DFT results

| Compound | Symmetry | System | Functional | Remark | Result |
|---|---|---|---|---|---|
| tetragonal Sc3Rh2Pt | P4/mmm, No. 123 | (101) facet, film thickness 9.1 Å | DFT (r2SCAN) | - | γ_surf 1.96 J/m^2 |
| NbCo3Al2 | P4/mmm | - | MACE-MPA-0 (machine-learned potential) | - | lowest zone-centre optic mode frequency (negative when imaginary) 115.3 cm-1 |
| hexagonal Sc3ZnAl3Si2 | P-62m, No. 189 | (10-10) facet, film thickness 11.6 Å | HISS | - | calculated band gap 0.00 eV |
| rhombohedral La2ZnVO6 | R-3, No. 148 | (11-20) facet, film thickness 5.6 Å | hybrid DFT (HSE06) | doubtful: the result may have an error that comes from the set-up or the analysis | largest local spin magnetic moment μ_spin 0.774 μB |
| monoclinic TiTaO4 | P2/c, No. 13 | (010) facet, film thickness 11.3 Å | hybrid DFT (HSE06) | - | calculated band gap 1.82 eV |
| In2TeS | Pmn21 | - | hybrid DFT (HSE06) | doubtful: the k-points may have missed a band edge, or a crossing of bands | calculated band gap 1.32 eV |
| cubic MgNi2Al | Fm-3m, No. 225 | (110) facet, film thickness 6.2 Å | DFT-PBEsol | - | WF 4.42 eV |
| ZrPd2Sb | P63/mmc | As substituting for Sb, 1 in 8 | r2SCAN+SOC | - | density of states within about 0.4 eV of the Fermi energy 0.518 states/eV per atom |